Simulation summary

At the DFT (PBEsol) level, ScNiAl5 (P4/mmm) shows a phonon-limited resistivity at 300 K along the best direction of 7.63 μΩ cm, a ratio of the highest to the lowest resistivity by direction of 2.35, a phonon-limited resistivity at 77 K by Ziman's formula of 0.85 μΩ cm, a rise of the phonon-limited resistivity with temperature at 300 K of 0.40 % per K, a Drude lifetime of the electrons at 300 K of 20.6 fs and a plasma energy in PBEsol of 5.01 eV.